Simulation summary

According to HSEsol, GdCuOSe [P4/nmm] (+2.25% uniaxial strain along [100]) has a min. optical phonon freq. at Γ (imag. as negative) of 55.09 1/cm.

According to DFT (LDA), CrAu4 [I4/m] (remark: not the ground state) has a magnetic moment per atom of 0.72 μ_B/atom.

According to hybrid DFT (HSE06), TlKRb2Cl4 [P2/m] has a computed electronic band gap of 5.06 eV.

According to hybrid DFT (HSE06), ordered PbS0.2Se0.8 [I4/mmm] has a computed electronic band gap of 0.75 eV.